Relaxed structures from a DFT study of N on Si's site at the Si core of the Frank partial of vacancy type in SiC (P63mc)

They can include metastable forms and reference structures, such as a clean host or a free molecule. Learned potentials proposed many of the starting structures, and made any amorphous part.

The defect in the dipole's cell (C360NSi359, charge -1), relaxed in r2SCAN:
720
Lattice="15.9459 -19.0004 0.0069 16.0182 19.0004 0.1043 0 0 12.3107" pbc="T T T"
Si 21.266 -10.877 0.048
C 15.935 -9.075 0.034
Si 14.176 -8.371 0.027
C 21.254 -8.988 0.058
Si 19.474 -8.43 0.053
Si 24.797 -8.017 0.072
C 14.193 -6.492 0.053
C 19.481 -6.543 0.076
C 24.798 -6.143 0.073
Si 15.979 -5.931 0.07
Si 21.237 -5.854 0.08
Si 26.509 -5.214 0.078
C 16.025 -4.061 0.105
C 21.251 -3.991 0.1
C 10.706 -3.711 0.069
Si 17.789 -3.438 0.11
Si 12.545 -3.338 0.104
Si 22.989 -3.281 0.083
C 17.863 -1.565 0.144
Si 21.336 -0.918 0.136
C 8.989 2.868 0.121
C 19.496 3.417 0.149
Si 21.262 3.965 0.137
Si 16.033 4.057 0.15
C 10.689 5.611 0.117
Si 7.119 5.753 0.069
C 21.283 5.83 0.111
C 16.01 5.932 0.123
Si 12.457 6.383 0.12
Si 17.773 6.568 0.115
C 7.129 7.662 0.068
C 12.467 8.263 0.098
C 17.769 8.461 0.092
Si 10.659 8.697 0.09
Si 15.992 9.081 0.092
C 10.661 10.581 0.072
C 12.686 -1.512 0.185
Si 10.977 -0.869 0.235
Si 16.126 -0.935 0.156
C 16.12 0.93 0.186
Si 19.543 1.547 0.197
Si 14.386 1.552 0.204
C 14.292 3.412 0.161
Si 10.733 3.752 0.154
C 11.04 0.919 0.293
C 21.284 0.913 0.252
Si 9.22 1.026 0.398
Si 6.354 0.229 1.225
C 4.495 -0.358 1.346
C 7.997 -3.322 1.408
C 2.63 -2.904 1.446
Si 4.457 -2.308 1.419
Si 0.791 0.323 1.428
C 16.788 -16.753 1.472
C 18.621 -14.199 1.523
C 13.238 -14.041 1.505
Si 15.032 -13.49 1.517
C 15.044 -11.571 1.546
C 9.728 -11.121 1.522
Si 13.283 -10.833 1.54
C 7.945 -8.4 1.506
Si 11.512 -8.156 1.542
C 6.165 -5.681 1.479
Si 7.969 -5.23 1.465
C 30.904 -0.304 1.541
Si 27.155 0.519 1.462
C 6.351 2.287 1.481
Si 2.666 2.878 1.471
Si 20.408 -13.515 1.55
C 20.404 -11.584 1.577
Si 18.609 -10.995 1.565
C 18.598 -9.095 1.584
C 13.264 -8.938 1.558
C 23.926 -8.734 1.606
Si 16.829 -8.458 1.58
Si 22.123 -8.288 1.601
C 16.841 -6.569 1.606
C 22.125 -6.415 1.616
C 11.517 -6.271 1.559
Si 18.607 -5.936 1.617
Si 13.336 -5.836 1.593
Si 23.875 -5.659 1.61
C 18.639 -4.065 1.644
C 13.393 -3.986 1.638
C 23.86 -3.825 1.617
Si 15.177 -3.419 1.649
Si 20.391 -3.404 1.646
Si 9.815 -3.013 1.611
C 29.112 -2.921 1.573
Si 25.467 -2.81 1.617
Si 24.062 -0.865 1.639
C 27.379 2.527 1.568
Si 29.188 3.015 1.58
Si 8.038 3.312 1.633
Si 23.907 3.704 1.608
C 8.031 5.224 1.62
C 23.943 5.577 1.615
Si 25.754 5.971 1.609
Si 9.777 6.106 1.648
Si 20.421 6.493 1.644
C 9.798 7.992 1.631
Si 7.983 8.387 1.609
C 15.121 8.428 1.635
C 20.42 8.379 1.624
Si 23.997 8.706 1.615
Si 13.327 8.953 1.633
Si 18.658 9.072 1.627
C 13.316 10.854 1.611
C 18.643 10.972 1.609
Si 11.507 11.325 1.608
Si 22.203 11.406 1.605
Si 16.859 11.634 1.607
C 11.491 13.245 1.599
C 16.843 13.556 1.586
Si 13.217 14.108 1.587
Si 18.64 14.171 1.579
Si 14.974 16.761 1.558
C 15.27 -1.555 1.694
C 20.472 -1.544 1.677
Si 13.545 -0.915 1.722
Si 18.72 -0.938 1.687
C 18.696 0.927 1.733
Si 16.959 1.561 1.722
C 11.678 3.325 1.705
C 22.107 3.313 1.684
C 16.896 3.438 1.691
Si 13.409 3.994 1.695
Si 18.645 4.05 1.685
C 13.371 5.847 1.663
C 18.643 5.927 1.657
Si 15.125 6.541 1.657
C 9.947 -1.18 1.803
C 13.563 0.927 1.753
Si 11.825 1.509 1.806
Si 22.12 1.481 1.819
C 8.762 -0.069 2.047
N 23.798 0.874 2.102
C 7.281 -0.561 2.612
Si 7.179 -2.513 2.902
Si 3.567 0.305 2.919
C 14.048 -16.693 3.009
Si 15.875 -16.1 3.016
Si 12.373 -13.32 3.047
Si 8.846 -7.86 3.044
C 8.831 -5.957 3.022
Si 5.313 -4.953 3.01
C 5.346 -3.007 2.969
C 1.724 -0.325 2.956
C 28.089 -0.268 3.049
C 3.59 2.238 3.002
Si 5.405 2.91 3.029
C 15.917 -14.173 3.05
Si 17.714 -13.556 3.065
C 17.719 -11.636 3.096
C 12.378 -11.399 3.074
Si 15.943 -10.971 3.09
Si 21.267 -10.877 3.124
Si 10.634 -10.584 3.063
C 15.935 -9.075 3.112
C 21.254 -8.988 3.132
C 10.598 -8.688 3.073
Si 14.176 -8.371 3.103
Si 19.473 -8.432 3.13
Si 24.798 -8.019 3.144
C 14.192 -6.492 3.13
C 24.799 -6.145 3.145
Si 15.978 -5.932 3.148
Si 10.658 -5.577 3.097
Si 26.51 -5.217 3.137
C 10.706 -3.711 3.146
C 26.474 -3.272 3.132
Si 28.162 -2.3 3.108
Si 29.957 0.354 3.076
Si 26.539 3.279 3.112
C 5.386 4.875 3.082
C 26.585 5.214 3.145
Si 7.119 5.753 3.146
Si 23.083 6.3 3.148
C 7.129 7.662 3.145
C 10.662 10.58 3.147
C 21.306 10.837 3.146
C 15.974 10.984 3.149
Si 14.174 11.563 3.146
Si 19.54 11.581 3.144
C 14.148 13.502 3.127
C 19.53 13.502 3.122
Si 15.93 14.192 3.122
C 15.907 16.118 3.1
Si 17.729 16.751 3.087
C 19.477 -6.548 3.152
Si 21.232 -5.861 3.158
C 16.024 -4.061 3.183
C 21.24 -4.006 3.179
Si 17.788 -3.438 3.188
Si 12.545 -3.338 3.181
Si 22.976 -3.315 3.166
C 17.861 -1.566 3.223
C 23.078 -1.475 3.169
Si 16.125 -0.936 3.234
Si 21.326 -0.928 3.239
C 24.506 1.419 3.199
C 8.989 2.868 3.198
C 24.698 2.928 3.155
C 14.292 3.412 3.238
C 19.496 3.415 3.226
Si 10.733 3.751 3.232
Si 21.261 3.967 3.22
Si 16.032 4.057 3.227
C 10.689 5.611 3.195
C 21.282 5.832 3.182
C 16.01 5.932 3.199
Si 12.457 6.383 3.197
Si 17.773 6.568 3.192
C 23.08 8.183 3.15
C 12.467 8.263 3.176
C 17.769 8.461 3.169
Si 10.659 8.696 3.167
Si 21.326 8.942 3.158
Si 15.992 9.081 3.17
C 12.686 -1.512 3.262
Si 10.977 -0.869 3.312
C 16.12 0.93 3.261
C 21.284 0.909 3.345
Si 19.544 1.544 3.284
Si 14.386 1.552 3.28
C 11.04 0.919 3.37
Si 9.22 1.026 3.476
Si 6.354 0.229 4.302
C 25.188 0.559 4.314
C 4.495 -0.358 4.424
C 16.788 -16.753 4.549
Si 7.969 -5.23 4.543
C 7.997 -3.321 4.486
C 2.63 -2.904 4.524
Si 4.457 -2.308 4.497
Si 0.791 0.322 4.506
Si 27.166 0.541 4.526
Si 2.666 2.877 4.549
C 18.621 -14.199 4.6
C 13.234 -14.043 4.583
Si 15.031 -13.492 4.592
Si 20.408 -13.515 4.628
C 15.042 -11.573 4.623
C 9.731 -11.111 4.601
Si 18.608 -10.995 4.642
Si 13.283 -10.832 4.616
C 13.264 -8.937 4.634
C 7.944 -8.398 4.582
Si 11.512 -8.155 4.618
C 11.516 -6.271 4.636
C 6.165 -5.681 4.556
C 29.111 -2.926 4.65
Si 24.181 -1.047 4.61
C 30.904 -0.305 4.618
C 6.351 2.287 4.559
C 27.374 2.516 4.644
Si 14.973 16.759 4.636
C 20.404 -11.584 4.654
C 18.598 -9.096 4.662
C 23.927 -8.736 4.683
Si 16.828 -8.458 4.657
Si 22.12 -8.297 4.679
C 16.84 -6.569 4.684
C 22.119 -6.43 4.694
Si 18.606 -5.937 4.694
Si 13.336 -5.836 4.671
Si 23.87 -5.695 4.691
C 18.636 -4.066 4.722
C 13.392 -3.986 4.716
C 23.849 -3.881 4.695
Si 15.177 -3.419 4.727
Si 20.386 -3.405 4.724
Si 9.815 -3.013 4.688
Si 25.483 -2.92 4.684
Si 29.19 3.018 4.655
Si 8.038 3.312 4.711
Si 23.886 3.776 4.681
C 8.031 5.223 4.697
C 23.938 5.629 4.678
C 13.371 5.846 4.74
C 18.642 5.927 4.733
Si 25.756 5.986 4.687
Si 9.778 6.105 4.725
Si 15.126 6.54 4.735
Si 20.421 6.495 4.72
C 9.799 7.99 4.708
Si 7.984 8.385 4.686
C 15.122 8.427 4.713
C 20.42 8.381 4.701
Si 23.996 8.708 4.691
Si 13.328 8.952 4.71
Si 18.658 9.072 4.704
C 13.317 10.853 4.688
C 18.643 10.972 4.686
Si 11.508 11.321 4.681
Si 22.203 11.407 4.683
Si 16.859 11.634 4.684
C 11.49 13.241 4.667
C 16.843 13.555 4.664
Si 13.217 14.104 4.662
Si 18.639 14.171 4.656
C 15.269 -1.554 4.772
C 20.458 -1.548 4.768
Si 13.544 -0.915 4.799
Si 18.713 -0.939 4.77
C 13.563 0.928 4.83
C 18.687 0.925 4.809
Si 16.954 1.562 4.798
C 11.678 3.325 4.782
C 22.097 3.347 4.762
C 16.894 3.439 4.768
Si 13.409 3.994 4.772
Si 18.644 4.05 4.762
C 9.947 -1.18 4.88
Si 11.825 1.509 4.883
Si 22.195 1.497 4.92
C 8.762 -0.069 5.125
C 7.282 -0.561 5.69
Si 24.461 1.266 5.943
C 5.346 -3.007 6.047
Si 7.179 -2.513 5.979
C 1.725 -0.325 6.033
Si 3.568 0.304 5.997
C 14.046 -16.694 6.085
Si 15.875 -16.101 6.093
C 15.916 -14.174 6.127
Si 17.714 -13.557 6.142
Si 12.384 -13.305 6.127
Si 10.637 -10.579 6.142
Si 8.846 -7.859 6.122
C 8.831 -5.957 6.1
Si 5.313 -4.952 6.088
C 28.051 -0.267 6.113
Si 29.958 0.353 6.148
C 3.59 2.237 6.079
Si 5.405 2.91 6.106
C 17.719 -11.637 6.174
C 12.385 -11.389 6.152
Si 15.942 -10.972 6.167
Si 21.266 -10.88 6.202
C 15.935 -9.076 6.189
C 21.253 -8.992 6.211
C 10.599 -8.685 6.152
Si 14.176 -8.371 6.181
Si 19.473 -8.432 6.207
Si 24.8 -8.029 6.225
C 14.192 -6.492 6.207
C 19.479 -6.546 6.23
C 24.801 -6.162 6.228
Si 15.978 -5.932 6.225
Si 21.235 -5.86 6.234
Si 10.658 -5.577 6.175
Si 26.517 -5.244 6.218
C 10.706 -3.711 6.224
Si 22.986 -3.304 6.224
C 26.485 -3.316 6.213
Si 28.155 -2.319 6.182
C 23.136 -1.413 6.205
C 24.708 3.086 6.193
Si 26.548 3.314 6.195
C 5.386 4.875 6.16
C 26.607 5.241 6.222
Si 7.119 5.752 6.224
Si 23.078 6.314 6.227
C 7.13 7.661 6.223
C 23.079 8.192 6.23
C 17.769 8.462 6.247
Si 10.662 8.693 6.244
Si 21.324 8.946 6.237
Si 15.993 9.08 6.247
C 10.665 10.575 6.224
C 21.305 10.839 6.224
C 15.974 10.983 6.227
Si 14.174 11.561 6.223
Si 19.539 11.582 6.221
C 14.147 13.5 6.204
C 19.529 13.503 6.2
Si 15.929 14.19 6.199
C 15.907 16.117 6.177
Si 17.729 16.75 6.164
C 16.023 -4.061 6.261
C 21.247 -3.998 6.253
Si 17.786 -3.438 6.266
Si 12.545 -3.338 6.259
C 17.856 -1.566 6.304
C 12.686 -1.512 6.34
Si 16.122 -0.935 6.314
Si 21.342 -0.91 6.301
C 16.118 0.931 6.339
C 8.989 2.868 6.276
C 14.291 3.413 6.316
C 19.49 3.418 6.304
Si 10.733 3.751 6.309
Si 21.253 3.975 6.295
Si 16.032 4.057 6.304
C 10.689 5.611 6.272
C 21.278 5.84 6.262
C 16.01 5.932 6.277
Si 12.458 6.382 6.275
Si 17.773 6.568 6.269
C 12.469 8.26 6.254
Si 10.977 -0.869 6.39
C 11.04 0.92 6.448
C 21.258 0.915 6.415
Si 19.533 1.546 6.357
Si 14.385 1.552 6.358
Si 9.22 1.026 6.553
Si 6.355 0.229 7.38
C 4.496 -0.358 7.501
C 25.28 0.451 7.51
C 16.788 -16.754 7.626
C 6.164 -5.68 7.634
Si 7.969 -5.23 7.621
C 7.997 -3.322 7.564
C 2.631 -2.904 7.601
Si 4.457 -2.308 7.575
Si 0.792 0.322 7.58
Si 27.193 0.524 7.64
C 6.351 2.287 7.636
Si 2.666 2.877 7.626
C 18.621 -14.2 7.678
C 13.238 -14.041 7.66
Si 15.034 -13.491 7.672
Si 20.408 -13.516 7.705
C 15.044 -11.572 7.701
C 20.404 -11.585 7.733
C 9.733 -11.107 7.678
Si 18.608 -10.995 7.72
Si 13.286 -10.828 7.695
C 18.598 -9.095 7.74
C 13.265 -8.934 7.713
Si 16.829 -8.458 7.735
C 7.944 -8.396 7.661
Si 11.512 -8.154 7.697
C 11.516 -6.27 7.715
Si 13.336 -5.835 7.749
C 29.111 -2.928 7.725
Si 24.218 -1.091 7.704
C 30.9 -0.307 7.691
C 27.374 2.515 7.722
Si 29.192 3.02 7.734
Si 23.883 3.784 7.745
C 16.842 13.555 7.741
Si 13.217 14.099 7.741
Si 18.639 14.171 7.734
Si 14.973 16.757 7.712
C 23.926 -8.739 7.763
Si 22.119 -8.299 7.756
C 16.841 -6.569 7.761
C 22.116 -6.433 7.771
Si 18.607 -5.936 7.771
Si 23.864 -5.699 7.765
C 18.64 -4.065 7.798
C 13.393 -3.985 7.794
C 23.838 -3.883 7.765
Si 15.177 -3.419 7.805
Si 20.391 -3.402 7.798
Si 9.815 -3.013 7.766
Si 25.489 -2.96 7.758
C 20.476 -1.546 7.833
Si 18.721 -0.937 7.843
Si 8.038 3.312 7.789
C 22.096 3.35 7.837
C 16.893 3.439 7.846
Si 18.643 4.052 7.839
C 8.031 5.224 7.775
C 23.937 5.635 7.756
C 13.372 5.846 7.818
C 18.642 5.929 7.812
Si 25.758 5.991 7.764
Si 9.778 6.106 7.803
Si 15.127 6.539 7.813
Si 20.42 6.499 7.799
C 9.8 7.991 7.786
Si 7.984 8.383 7.765
C 15.123 8.426 7.791
C 20.419 8.384 7.78
Si 23.996 8.71 7.771
Si 13.33 8.95 7.788
Si 18.658 9.073 7.782
C 13.318 10.85 7.767
C 18.642 10.973 7.764
Si 11.509 11.315 7.762
Si 22.203 11.407 7.761
Si 16.859 11.634 7.762
C 11.493 13.23 7.752
C 15.268 -1.554 7.851
Si 13.543 -0.915 7.878
C 13.563 0.928 7.909
C 18.681 0.927 7.887
Si 16.952 1.562 7.877
C 11.678 3.325 7.861
Si 13.409 3.994 7.851
C 9.947 -1.18 7.958
Si 11.825 1.509 7.962
Si 22.17 1.497 7.989
C 8.762 -0.069 8.203
C 7.281 -0.561 8.767
Si 24.486 1.256 9.017
C 5.346 -3.007 9.125
Si 7.179 -2.513 9.057
C 1.727 -0.325 9.109
Si 3.568 0.304 9.073
C 14.05 -16.694 9.162
Si 15.877 -16.1 9.172
C 15.918 -14.173 9.206
Si 17.715 -13.556 9.221
Si 12.385 -13.305 9.205
C 12.385 -11.389 9.229
Si 15.943 -10.971 9.246
Si 10.637 -10.579 9.221
C 10.599 -8.685 9.23
Si 8.846 -7.86 9.201
C 8.83 -5.957 9.178
Si 5.313 -4.953 9.165
C 28.084 -0.271 9.195
Si 29.972 0.352 9.23
C 3.59 2.238 9.156
Si 5.405 2.91 9.184
C 5.386 4.875 9.238
Si 17.729 16.75 9.241
C 17.719 -11.636 9.252
Si 21.266 -10.88 9.281
C 15.935 -9.075 9.267
C 21.253 -8.992 9.29
Si 14.177 -8.37 9.26
Si 19.473 -8.432 9.285
Si 24.798 -8.025 9.304
C 14.193 -6.491 9.285
C 19.479 -6.545 9.308
C 24.797 -6.154 9.306
Si 15.979 -5.931 9.303
Si 21.234 -5.86 9.312
Si 10.658 -5.577 9.253
Si 26.518 -5.243 9.301
C 16.025 -4.061 9.338
C 21.248 -3.996 9.33
C 10.705 -3.711 9.302
Si 17.79 -3.438 9.343
Si 12.545 -3.338 9.337
Si 22.986 -3.304 9.304
C 26.488 -3.317 9.296
Si 28.163 -2.321 9.261
C 23.145 -1.413 9.278
C 24.708 3.079 9.259
Si 26.55 3.31 9.274
C 26.607 5.238 9.298
Si 7.119 5.752 9.302
C 21.279 5.841 9.34
Si 23.081 6.309 9.308
Si 17.774 6.569 9.348
C 7.129 7.661 9.302
C 23.08 8.189 9.31
C 12.468 8.262 9.332
C 17.769 8.462 9.326
Si 10.661 8.695 9.324
Si 21.325 8.944 9.316
Si 15.993 9.081 9.326
C 10.663 10.579 9.306
C 21.305 10.838 9.302
C 15.974 10.983 9.305
Si 14.174 11.561 9.302
Si 19.54 11.581 9.299
C 14.147 13.5 9.283
C 19.529 13.503 9.277
Si 15.929 14.19 9.277
C 15.907 16.117 9.253
C 17.861 -1.565 9.377
C 12.685 -1.512 9.419
Si 16.125 -0.935 9.39
Si 21.348 -0.91 9.371
C 16.119 0.931 9.419
Si 19.531 1.548 9.43
Si 14.386 1.552 9.437
C 8.989 2.868 9.354
C 14.292 3.413 9.394
C 19.491 3.419 9.381
Si 10.733 3.751 9.387
Si 21.255 3.976 9.373
Si 16.032 4.057 9.383
C 10.689 5.611 9.351
C 16.011 5.932 9.356
Si 12.458 6.382 9.353
Si 10.976 -0.869 9.468
C 11.04 0.92 9.526
C 21.253 0.914 9.487
Si 9.22 1.026 9.631
Si 6.354 0.229 10.458
C 7.997 -3.322 10.642
C 4.495 -0.358 10.579
C 25.304 0.435 10.56
C 16.79 -16.753 10.704
C 13.238 -14.042 10.738
Si 15.033 -13.491 10.75
C 7.944 -8.4 10.74
C 6.165 -5.681 10.712
Si 7.969 -5.23 10.699
C 2.63 -2.904 10.679
Si 4.457 -2.308 10.652
Si 0.796 0.323 10.657
Si 27.21 0.514 10.722
C 6.351 2.288 10.714
Si 2.667 2.878 10.704
C 18.622 -14.199 10.756
Si 20.408 -13.515 10.784
C 15.044 -11.572 10.779
C 20.404 -11.584 10.811
C 9.732 -11.112 10.755
Si 18.609 -10.994 10.798
Si 13.285 -10.829 10.773
C 18.599 -9.094 10.818
C 13.265 -8.935 10.791
C 23.926 -8.735 10.842
Si 16.829 -8.457 10.813
Si 22.119 -8.296 10.834
Si 11.512 -8.155 10.776
C 16.842 -6.568 10.839
C 22.116 -6.429 10.849
C 11.517 -6.271 10.793
Si 18.608 -5.935 10.85
Si 13.336 -5.836 10.827
Si 23.861 -5.689 10.845
C 23.834 -3.871 10.849
Si 9.815 -3.013 10.844
Si 25.484 -2.945 10.837
C 29.114 -2.928 10.804
Si 24.214 -1.08 10.791
C 30.915 -0.305 10.769
C 27.379 2.509 10.8
Si 29.194 3.019 10.813
Si 23.891 3.756 10.828
C 23.941 5.616 10.838
Si 25.759 5.984 10.843
Si 7.984 8.386 10.843
C 13.316 10.854 10.845
C 18.643 10.972 10.842
Si 11.507 11.323 10.846
Si 22.203 11.406 10.839
Si 16.859 11.634 10.84
C 11.489 13.246 10.841
C 16.843 13.555 10.819
Si 13.218 14.104 10.821
Si 18.639 14.171 10.812
Si 14.976 16.759 10.79
C 18.641 -4.064 10.876
C 13.393 -3.985 10.872
Si 15.177 -3.419 10.882
Si 20.393 -3.402 10.877
C 15.27 -1.554 10.927
C 20.476 -1.545 10.904
Si 18.722 -0.938 10.918
Si 8.038 3.312 10.866
C 11.678 3.325 10.938
C 22.097 3.347 10.911
C 16.895 3.439 10.925
Si 13.409 3.994 10.929
Si 18.645 4.051 10.917
C 8.031 5.224 10.853
C 13.371 5.846 10.896
C 18.644 5.928 10.891
Si 9.778 6.106 10.881
Si 15.126 6.54 10.891
Si 20.423 6.494 10.879
C 9.798 7.991 10.864
C 15.122 8.428 10.869
C 20.421 8.38 10.859
Si 23.997 8.705 10.85
Si 13.328 8.953 10.866
Si 18.659 9.072 10.861
C 9.947 -1.18 11.036
Si 13.545 -0.915 10.955
C 13.563 0.928 10.987
C 18.69 0.926 10.967
Si 11.825 1.509 11.04
Si 22.197 1.49 11.035
Si 16.956 1.561 10.956
C 8.762 -0.069 11.28
C 7.281 -0.561 11.845
Si 7.179 -2.513 12.135
Si 24.503 1.191 12.082
C 14.05 -16.694 12.241
Si 15.876 -16.1 12.249
Si 5.313 -4.953 12.243
C 5.346 -3.007 12.202
C 1.725 -0.325 12.189
Si 3.567 0.305 12.152
C 3.59 2.238 12.235
C 15.918 -14.173 12.284
Si 17.714 -13.556 12.298
Si 12.382 -13.31 12.283
C 17.719 -11.636 12.329
C 12.383 -11.392 12.307
Si 15.943 -10.971 12.324
Si 10.635 -10.584 12.298
C 10.599 -8.688 12.308
Si 8.846 -7.86 12.278
C 8.831 -5.957 12.255
Si 10.658 -5.577 12.331
Si 28.167 -2.3 12.337
C 28.114 -0.276 12.261
Si 29.971 0.351 12.307
Si 5.405 2.91 12.262
C 5.386 4.875 12.315
C 15.907 16.118 12.332
Si 17.729 16.751 12.32
C 26.47 -3.263 12.391
C 23.131 -1.391 12.37
C 24.717 3.028 12.351
Si 26.554 3.298 12.354
C 26.604 5.229 12.374
Si 23.087 6.289 12.39
C 23.083 8.176 12.39
Si 21.327 8.94 12.394
C 21.306 10.835 12.38
C 15.974 10.984 12.383
Si 14.174 11.564 12.38
Si 19.541 11.58 12.377
C 14.148 13.503 12.362
C 19.53 13.502 12.355
Si 15.93 14.192 12.355
